Calculated properties

* trigonal HfSn₃S₃Se₅ (space group P3m1, trigonal), point defect Cl_S (site 3 of 3), 1 of 9 replaced: HSE06+D3(BJ) calculated widest gap near the Fermi level 0.656 eV, calculated gap between filled and empty levels 0.000 eV
* cubic TiRuAl₂ (space group F-43m, cubic), neutral point defect Ru_Al (next to 4 Al and 4 Ru), 32-site supercell, all Δμ = 0 relative to the elemental phases: DFT (r2SCAN) defect formation energy 2.30 eV
* hexagonal plutonium(III) chloride (space group P6₃/m, hexagonal), (0001) slab, film thickness 8.3 Å: LDA+U net moment 1.25 μB per atom
* rhombohedral LaAg₈Te₆ (space group R-3, rhombohedral): MACE-MPA-0 (machine-learned potential) volume 28.9 Å³ per atom
* tetragonal AuAg₃ (space group I4/mmm, tetragonal), neutral point defect V_Ag (site 1 of 2), 32-atom host supercell: DFT (r2SCAN) mean outward shift of the defect site's first shell of neighbours -0.041 Å, largest shift of a host atom 0.056 Å
* monoclinic InAl₇P₂As₆ (space group Pm, monoclinic): DSH calculated widest gap near the Fermi level 2.228 eV, calculated gap between filled and empty levels 2.228 eV
* monoclinic BeTlBr₃ (space group C2/m, monoclinic), (001) slab, film thickness 21.7 Å: DFT (PBEsol) surface energy 0.03 J/m²
* orthorhombic Na₂PbI₄ (space group Cmmm, orthorhombic): HSE12s calculated widest gap near the Fermi level 3.539 eV, calculated gap between filled and empty levels 3.539 eV, shear modulus (Hill average) 6.21 GPa, Young's modulus (Hill average) 15.55 GPa, Poisson's ratio (Hill average) 0.253
* tetragonal TiNbMoGa (space group P4mm, tetragonal), neutral point defect Nb_Ti, 32-atom host supercell: DFT (r2SCAN) density of states within about 0.4 eV of the Fermi level 0.480 states/eV per atom
* monoclinic Nb₃W₄Mo₄ (space group C2/m, monoclinic), (100) slab, film thickness 14.3 Å: DFT (r2SCAN) surface energy 3.64 J/m²
* monoclinic Ba₄AgGe (space group C2/c, monoclinic), neutral point defect Cᵢ, 24-site supercell, all Δμ = 0 relative to the elemental phases: AM05 (remark: doubtful: it includes the strain energy of another functional's geometry) defect formation energy 1.48 eV
* orthorhombic mercury(II) sulfide (space group Pmmn, orthorhombic): SCAN+rVV10 (remark: doubtful: it includes the strain energy of another functional's geometry) energy of formation -0.11 eV per atom [observed: HgS (P3121): formation enthalpy = -58.2 kJ/mol (298 K, red form)]